Computed values

Within RPBE at r²SCAN's lattice, Va_B-C_As in cubic BAs (charge -1, C3v symmetry) (remark: the ground state's spin is unsure; another spin is lower in r2SCAN) is found to have a mean bond length d_C–B from the defect C to its 3 nearest B atoms (64-atom host supercell, 1×1×1 k-mesh) of 1.627 Å.